First-principles data

| Formula | Space group | System | Method | Remark | Result |
|---|---|---|---|---|---|
| RbGd2CuSe4 | Cmcm | - | r²SCAN+rVV10 | - | avg. on-site spring constant k of Rb 42 N/m; avg. on-site spring constant k of Gd 115 N/m; avg. on-site spring constant k of Cu 59 N/m; avg. on-site spring constant k of Se 102 N/m |
| Ag3NbS4 | P-43m | - | r²SCAN and r²SCAN+rVV10 | - | ε_s 5.2 |
| ErCuPb | P63mc | - | r²SCAN+SOC | The undoped crystal's own electrons and holes change the coefficient by 10 μV/K or more up to 10²⁰ per cm³ at 300 K, up to 10²¹ at 600 K and up to 10²¹ at 900 K, and the second set's often at heavier doping and lower temperature too. Those values, of which some even have their sign reversed, hang on the overlap, and on giving electrons and holes the same relaxation time. r2SCAN can close a real gap. In the DFT code and without spin-orbit coupling, HSE06 gives these bands no gap | a-axis Seebeck coefficient α_a (undoped, T = 300 K) -14 uV/K; a-axis Seebeck coefficient α_a (undoped, T = 600 K) -26 uV/K; a-axis Seebeck coefficient α_a (undoped, T = 900 K) -34 uV/K; thermoelectric power of the undoped crystal parallel to the c axis at room temperature -16 uV/K; thermoelectric power of the undoped crystal parallel to the c axis at 600 K -28 uV/K; thermoelectric power of the undoped crystal parallel to the c axis at 900 K -33 uV/K |
| CaNb2O4 | Pbcm | electrons | r²SCAN+SOC | - | S at carrier concentration 1e+18 cm⁻³ and T = 600 K -709 uV/K; S at carrier concentration 1e+19 cm⁻³ and T = 600 K -511 uV/K; S at carrier concentration 1e+20 cm⁻³ and T = 600 K -314 uV/K; S at carrier concentration 1e+21 cm⁻³ and T = 600 K -130 uV/K |